DFT results

A Zn atom (bonded to 4 O; 2.85 Å from the defect) at an O vacancy (charge 0; the missing O was bonded to 1 In, 1 Ga and 1 Zn; nearest metals In at 1.5 Å, Zn at 1.7 Å, Ga at 2.7 Å, Zn at 2.9 Å and Zn at 3.5 Å) in low-density amorphous InGaZnO4 (4.75 g/cm³) was studied in r2SCAN (remark: not checked against measurements; a learned potential made the glass; includes a lasting rearrangement of the glass; with the core hole its sign may differ), where its initial-state chemical shift of the Zn 1s binding energy from its mean in the defect-free film equals 0.09 eV and its initial-state ΔBE(Zn 1s) vs. the same atom without the defect equals 0.05 eV.
A Zn atom (bonded to 4 O; to 5 O without the defect; 2.33 Å from the defect) at interstitial H (charge -1; as a hydroxyl; nearest metals Zn at 2.2 Å, Zn at 2.3 Å, Zn at 2.4 Å, Zn at 2.6 Å and In at 2.8 Å) in a-InZnO (In:Zn = 1:3) was studied in r2SCAN (remark: not checked against measurements; a learned potential made the glass; it may ionize in a larger cell; metals trap two of the electrons, and in HSE06 such forms are almost never as stable as charge +1; without the cell's charged background, about 0.2 eV higher per unit of positive charge; with the core hole its sign may differ), where its initial-state chemical shift of the Zn 1s binding energy from its mean in the defect-free film equals 0.17 eV and its initial-state ΔBE(Zn 1s) vs. the same atom without the defect equals 0.34 eV.
Within r2SCAN, a Zn atom (bonded to 4 O; 3.99 Å from the defect) at an O vacancy (charge 0; the missing O was bonded to 4 Zn; nearest metals Zn at 1.5 Å, Zn at 1.5 Å, Zn at 1.8 Å, Ga at 2.9 Å and Zn at 3.0 Å) in a-GaZnO (Ga:Zn = 1:2) (remark: not checked against measurements; a learned potential made the glass; with the core hole its sign may differ) is found to have an initial-state chemical shift of the Zn 1s binding energy from its mean in the defect-free film of -0.52 eV and an initial-state ΔBE(Zn 1s) vs. the same atom without the defect of -0.01 eV.
Within r2SCAN, a Zn atom (bonded to 5 O; 2.83 Å from the defect) at interstitial H (charge -1; as H on metal; nearest metals Zn at 1.7 Å, In at 1.8 Å, Zn at 2.7 Å, Zn at 2.8 Å and Zn at 2.8 Å) in a-InZnO (In:Zn = 1:1) (remark: not checked against measurements; a learned potential made the glass; usually not the lowest form at this charge; without the cell's charged background, about 0.2 eV higher per unit of positive charge; with the core hole its sign may differ) is found to have an initial-state chemical shift of the Zn 1s binding energy from its mean in the defect-free film of -0.11 eV and an initial-state ΔBE(Zn 1s) vs. the same atom without the defect of -0.01 eV.
Within r2SCAN, a Zn atom (bonded to 5 O; to 4 O without the defect; 3.79 Å from the defect) at an O vacancy holding one H (charge -1; as H on metal; the missing O was bonded to 1 In and 3 Zn; nearest metals Ga at 1.5 Å, In at 1.8 Å, Zn at 2.5 Å, Zn at 2.6 Å and Zn at 3.3 Å) in amorphous InGaZnO_x (In/Ga/Zn molar ratio 1/1/4) (remark: not checked against measurements; a learned potential made the glass; metals trap two of the electrons, and in HSE06 such forms are almost never as stable as charge +1; without the cell's charged background, about 0.2 eV higher per unit of positive charge; with the core hole its sign may differ) is found to have an initial-state chemical shift of the Zn 1s binding energy from its mean in the defect-free film of 0.34 eV and an initial-state ΔBE(Zn 1s) vs. the same atom without the defect of -0.05 eV.
Within r2SCAN, a Zn atom (bonded to 4 O; 3.90 Å from the defect) at interstitial H (charge -1; as H on metal; nearest metals Zn at 1.7 Å, In at 2.0 Å, In at 2.8 Å, In at 3.0 Å and Zn at 3.1 Å) in amorphous InGaZnO_x (In/Ga/Zn molar ratio 5/1/6) (remark: not checked against measurements; a learned potential made the glass; usually not the lowest form at this charge; without the cell's charged background, about 0.2 eV higher per unit of positive charge; with the core hole its sign may differ) is found to have an initial-state chemical shift of the Zn 1s binding energy from its mean in the defect-free film of -0.21 eV and an initial-state ΔBE(Zn 1s) vs. the same atom without the defect of -0.04 eV.
A Zn atom (bonded to 4 O; 3.77 Å from the defect) at an O vacancy (charge +2; the missing O was bonded to 1 Ga and 3 Zn; nearest metals Ga at 2.5 Å, Zn at 2.6 Å, Zn at 2.7 Å, Zn at 2.8 Å and Ga at 3.6 Å) in a-GaZnO (Ga:Zn = 1:1) was studied in r2SCAN (remark: not checked against measurements; a learned potential made the glass; includes a lasting rearrangement of the glass; without the cell's charged background, about 0.2 eV higher per unit of positive charge; with the core hole its sign may differ), where its initial-state chemical shift of the Zn 1s binding energy from its mean in the defect-free film equals 0.28 eV and its initial-state ΔBE(Zn 1s) vs. the same atom without the defect equals 0.16 eV.
Within r2SCAN, a Zn atom (bonded to 5 O; 2.49 Å from the defect) at interstitial H (charge +1; as a hydroxyl; nearest metals In at 2.3 Å, Zn at 2.5 Å, In at 2.6 Å, Zn at 3.0 Å and In at 3.1 Å) in amorphous In-Ga-Zn oxide (In:Ga:Zn = 2:1:3) (remark: not checked against measurements; a learned potential made the glass; without the cell's charged background, about 0.2 eV higher per unit of positive charge; with the core hole its sign may differ) is found to have an initial-state chemical shift of the Zn 1s binding energy from its mean in the defect-free film of -0.40 eV and an initial-state ΔBE(Zn 1s) vs. the same atom without the defect of -0.14 eV.
Within r2SCAN, a Zn atom (bonded to 4 O; 3.39 Å from the defect) at interstitial H (charge -1; as H on metal; nearest metals Zn at 1.7 Å, In at 2.0 Å, Zn at 2.5 Å, Ga at 3.1 Å and Zn at 3.1 Å) in amorphous InGaZnO_x (In/Ga/Zn molar ratio 1/1/2) (remark: not checked against measurements; a learned potential made the glass; usually not the lowest form at this charge; without the cell's charged background, about 0.2 eV higher per unit of positive charge; with the core hole its sign may differ) is found to have an initial-state chemical shift of the Zn 1s binding energy from its mean in the defect-free film of -0.01 eV and an initial-state ΔBE(Zn 1s) vs. the same atom without the defect of -0.06 eV.
A Zn atom (bonded to 4 O; 3.39 Å from the defect) at an O vacancy holding one H (charge -1; as H on metal; the missing O was bonded to 2 In and 2 Zn; nearest metals Zn at 1.9 Å, Zn at 2.0 Å, In at 2.2 Å, In at 2.4 Å and Zn at 3.3 Å) in a-InZnO (In:Zn = 1:2) was studied in r2SCAN (remark: not checked against measurements; a learned potential made the glass; it may ionize in a larger cell; metals trap two of the electrons, and in HSE06 such forms are almost never as stable as charge +1; without the cell's charged background, about 0.2 eV higher per unit of positive charge; with the core hole its sign may differ), where its initial-state chemical shift of the Zn 1s binding energy from its mean in the defect-free film equals 0.16 eV and its initial-state ΔBE(Zn 1s) vs. the same atom without the defect equals 0.02 eV.
A Zn atom (bonded to 4 O; 3.55 Å from the defect) at interstitial H (charge +1; as a hydroxyl; nearest metals In at 2.6 Å, In at 2.6 Å, Zn at 2.7 Å, Zn at 2.8 Å and Zn at 3.0 Å) in amorphous In-Zn oxide (In:Zn = 2:1) was studied in r2SCAN (remark: not checked against measurements; a learned potential made the glass; includes a lasting rearrangement of the glass; without the cell's charged background, about 0.2 eV higher per unit of positive charge; with the core hole its sign may differ), where its initial-state chemical shift of the Zn 1s binding energy from its mean in the defect-free film equals 0.18 eV and its initial-state ΔBE(Zn 1s) vs. the same atom without the defect equals -0.16 eV.
A Zn atom (bonded to 4 O; 3.77 Å from the defect) at an O vacancy (charge 0; the missing O was bonded to 1 In and 3 Ga; nearest metals In at 1.8 Å, Ga at 2.0 Å, Ga at 2.3 Å, Ga at 2.3 Å and Zn at 3.5 Å) in amorphous InGaZnO_x (In/Ga/Zn molar ratio 2/3/1) was studied in r2SCAN (remark: not checked against measurements; a learned potential made the glass; with the core hole its sign may differ), where its initial-state chemical shift of the Zn 1s binding energy from its mean in the defect-free film equals 0.52 eV and its initial-state ΔBE(Zn 1s) vs. the same atom without the defect equals 0.13 eV.
Within r2SCAN, a Zn atom (bonded to 4 O; 3.42 Å from the defect) at interstitial H (charge -1; as H on metal; nearest metals Zn at 1.8 Å, In at 1.9 Å, Ga at 2.7 Å, In at 3.2 Å and Ga at 3.2 Å) in amorphous In-Ga-Zn oxide (In:Ga:Zn = 1:3:2) (remark: not checked against measurements; a learned potential made the glass; usually not the lowest form at this charge; without the cell's charged background, about 0.2 eV higher per unit of positive charge; with the core hole its sign may differ) is found to have an initial-state chemical shift of the Zn 1s binding energy from its mean in the defect-free film of -0.20 eV and an initial-state ΔBE(Zn 1s) vs. the same atom without the defect of -0.01 eV.
A Zn atom (bonded to 5 O; to 4 O without the defect; 3.11 Å from the defect) at interstitial H (charge -1; as a hydroxyl; nearest metals Ga at 2.4 Å, In at 2.6 Å, Zn at 2.7 Å, In at 2.7 Å and In at 2.9 Å) in amorphous InGaZnO_x (In/Ga/Zn molar ratio 3/1/2) was studied in r2SCAN (remark: not checked against measurements; a learned potential made the glass; metals trap two of the electrons, and in HSE06 such forms are almost never as stable as charge +1; includes a lasting rearrangement of the glass; without the cell's charged background, about 0.2 eV higher per unit of positive charge; with the core hole its sign may differ), where its initial-state chemical shift of the Zn 1s binding energy from its mean in the defect-free film equals -0.02 eV and its initial-state ΔBE(Zn 1s) vs. the same atom without the defect equals 0.14 eV.
Within r2SCAN, a Zn atom (bonded to 4 O; 3.89 Å from the defect) at an O vacancy holding two H (charge +2; as one H on metal and a hydroxyl; the missing O was bonded to 3 In; nearest metals In at 2.1 Å, In at 2.2 Å, In at 2.9 Å, Zn at 3.5 Å and In at 3.6 Å) in a-InZnO (In:Zn = 1:5) (remark: not checked against measurements; a learned potential made the glass; without the cell's charged background, about 0.2 eV higher per unit of positive charge; with the core hole its sign may differ) is found to have an initial-state chemical shift of the Zn 1s binding energy from its mean in the defect-free film of 0.18 eV and an initial-state ΔBE(Zn 1s) vs. the same atom without the defect of 0.15 eV.
Within r2SCAN, a Zn atom (bonded to 4 O; 2.92 Å from the defect) at an O vacancy holding one H (charge -1; as H on metal; the missing O was bonded to 3 In and 1 Zn; nearest metals In at 1.9 Å, In at 2.2 Å, In at 2.2 Å, In at 2.4 Å and Zn at 2.9 Å) in amorphous In-Ga-Zn oxide (In:Ga:Zn = 4:2:3) (remark: not checked against measurements; a learned potential made the glass; it may ionize in a larger cell; metals trap two of the electrons, and in HSE06 such forms are almost never as stable as charge +1; without the cell's charged background, about 0.2 eV higher per unit of positive charge; with the core hole its sign may differ) is found to have an initial-state chemical shift of the Zn 1s binding energy from its mean in the defect-free film of -0.35 eV and an initial-state ΔBE(Zn 1s) vs. the same atom without the defect of 0.27 eV.